DFT results

free-standing (100) slab of polar orthorhombic (Pca21) Hf₀.₅Zr₀.₅O₂ with 5 cation layers, polar axis along c, alternating Hf and Zr planes, clean surfaces by r2SCAN on r2SCAN+rVV10 geometries (remark: not checked against measurements) -> surface energy (mean of both faces) 1.59 J/m2, energy relative to the bulk monoclinic (P21/c) phase 559.5 meV per cation, energy of the crystal that it was cut from relative to the bulk monoclinic (P21/c) phase 54.6 meV per cation, vacuum level at the polarization's positive face minus that at its negative face -0.13 eV
w-aluminum nitride, scandium at the aluminum position, electrically neutral by r2SCAN meta-GGA -> on-site force constant of Sc (softest direction) 18.8 eV/Å², on-site force constant of Sc (intermediate direction) 24.4 eV/Å², on-site force constant of Sc (stiffest direction) 24.4 eV/Å²